First-principles data

formula & symmetry & case & theory & remark & result \\
\hline
ordered NbW₀.₂₅Mo₀.₇₅ & P4/mmm & - & r²SCAN & - & density of states within about 0.4 eV of the Fermi energy 0.683 states/eV per atom \\
Ga₂AlCu₃Te₆ & P31m & - & HSE & - & density of states within about 0.4 eV of the Fermi energy 0.084 states/eV per atom \\
In₅FeY & P4/mmm & - & HSE & - & density of states within about 0.4 eV of the Fermi energy 0.319 states/eV per atom; highest spin moment of any atom 2.982 μ_B \\
Al₆NiIrRu₄ & P4mm & - & r2SCAN+rVV10 & - & density of states within about 0.4 eV of the Fermi energy 0.512 states/eV per atom \\
Sn₃ZrS₇Te & P3m1 & - & SOGGA & - & density of states within about 0.4 eV of the Fermi energy 0.197 states/eV per atom \\
ordered Hf₀.₅Ti₀.₅VGe & Cmmm & - & LDA & - & density of states within about 0.4 eV of the Fermi energy 0.657 states/eV per atom \\
MoO₂ & Pa3̄ & +2.4% shear strain between [001] and [110] & GGA-PBEsol & - & density of states within about 0.4 eV of the Fermi energy 0.490 states/eV per atom; spin polarization near E_F 23.89 %; highest spin moment of any atom 1.694 μ_B; strain-induced change in total energy 2.308 meV atom⁻¹; tangential stress 2.965 GPa \\
CaPd4O8 & R-3m & - & GGA-PBEsol & - & density of states within about 0.4 eV of the Fermi energy 0.763 states/eV per atom \\
PdPtRhW & P4mm & - & r2SCAN+rVV10 & - & density of states within about 0.4 eV of the Fermi energy 0.755 states/eV per atom \\
MoNbSe₄ & Pmmn & - & GAM & - & density of states within about 0.4 eV of the Fermi energy 0.558 states/eV per atom \\
ordered In₂.₅Al₀.₅N₂P & P3m1 & +1% uniaxial strain along [11-20] & AM05 & - & density of states within about 0.4 eV of the Fermi energy 0.091 states/eV per atom \\
Bi₂Sn₃Se₆ & P3̄1m & - & GGA-PBEsol & doubtful: the cell's symmetry or starting geometry may have kept it from a lower structure & density of states within about 0.4 eV of the Fermi energy 0.150 states/eV per atom \\